Calculated properties

With r2SCAN, we obtain for Bi1 Pd5 Sb1 (space group P4/mmm) (remark: elastically unstable) a density of 11.3 g/cm³.
Experiment gives SrTiO3 (perovskite, Pm-3m) a density of 5.12 g/cm³ (from unit-cell volume). With r2SCAN, we obtain for antiferrodistortive strontium titanium oxide a density of 5.11 g/cm³.
With r2SCAN, we obtain for Ge1 La5 Rh2 (space group I4/mcm) (remark: elastically unstable) a density of 7.38 g/cm³.
Calculations on Ba2 Nb6 O21 Te2 (space group C2/m) with r2SCAN yield a density of 5.16 g/cm³.
Calculations on Tb3CoGaS7 (space group P63) with r2SCAN yield a density of 5.59 g/cm³.
Calculations on Yb2Ni21B6 (space group Fm-3m) with r2SCAN yield a density of 9.28 g/cm³.
With r2SCAN, we obtain for Ca1 Nb4 O11 (space group P6322) (remark: elastically unstable) a density of 4.72 g/cm³.
Calculations on SrCaMnRuO6 (space group P21) with r²SCAN+U yield a density of 5.44 g/cm³.
Calculations on ZnHf(SO4)3 (space group R3c) with r2SCAN yield a density of 3.56 g/cm³.
Calculations on Na2 Pu1 Se4 U1 (space group P2/m) with r²SCAN+rVV10 yield a density of 6.63 g/cm³.
Calculations on Au2TiGa (space group Fm-3m) with r2SCAN (remark: elastically unstable) yield a density of 12.8 g/cm³.
With r²SCAN+rVV10, we obtain for Co(BC4N4)2·2H2O (space group C2) a density of 1.62 g/cm³.
With r²SCAN+rVV10, we obtain for BaYCuTeSe2 (space group Cmcm) (remark: elastically unstable) a density of 5.68 g/cm³.
Calculations on Al5 Ta1 Zn2 (space group C2/m) with r2SCAN (remark: elastically unstable) yield a density of 5.87 g/cm³.
Calculations on YCo2CmO6 (space group Pmc21) with r²SCAN+U yield a density of 8.59 g/cm³, a net moment of 0.00 μB per formula unit and a formation energy with spin-orbit coupling of -2.498 eV/atom.
Calculations on Ta5Ga2Sb (space group Fmmm) with r2SCAN yield a density of 14 g/cm³.